{"formula": "cobalt", "sg": "P6_3/mmc", "case": "randomly distributed substitutional P on Co sites, c = 12.0/100 per lattice site, FM starting guess", "xc": "LDA on PBEsol geometries", "mean absolute local magnetic moment [μB]": 1.07, "maximum magnitude of the on-site magnetic moment [μB]": 1.54}
{"formula": "intermetallic Os2Al3", "sg": "I4/mmm", "case": "site-exchange disorder, long-range order parameter 0.00, where 1 is ordered and 0 random, begun with parallel moments", "xc": "LDA on PBEsol geometries", "remark": "the lattice partly rebuilt itself on relaxing; a cell changed shape, which a film might not allow", "mean absolute local magnetic moment [μB]": 0.00, "maximum magnitude of the on-site magnetic moment [μB]": 0.00}
{"formula": "cobalt monosilicide", "sg": "P2_13", "case": "random distribution of silicon vacancies, 3.1 per 100 lattice sites, i.e. 6% of the Si sublattice, ferromagnetic initialization", "xc": "r2SCAN on PBEsol geometries", "remark": "this functional tends to overestimate metals' moments", "mean absolute local magnetic moment [μB]": 0.20, "maximum magnitude of the on-site magnetic moment [μB]": 1.36}
{"formula": "a-Co65Al35", "case": "melt-quenched, begun with parallel moments", "xc": "r2SCAN on PBEsol geometries", "remark": "one sample is partly crystalline; this functional tends to overestimate metals' moments; a learned potential made the glass", "mean size of an atom's magnetic moment [μB]": 0.96, "largest size of an atom's magnetic moment [μB]": 1.88}
{"formula": "a-Co80Si20", "case": "melt-quenched, begun with parallel moments", "xc": "r2SCAN on PBEsol geometries", "remark": "this functional tends to overestimate metals' moments; a learned potential made the glass", "mean size of an atom's magnetic moment [μB]": 1.23, "largest size of an atom's magnetic moment [μB]": 1.99}
{"formula": "CoAl", "sg": "Pm-3m", "case": "randomly placed Co atoms on Al sites, 6.1 per 100 lattice sites, or 12% of the Al sites, begun with parallel moments", "xc": "DFT (PBEsol)", "mean absolute local magnetic moment [μB]": 0.22, "maximum magnitude of the on-site magnetic moment [μB]": 1.76}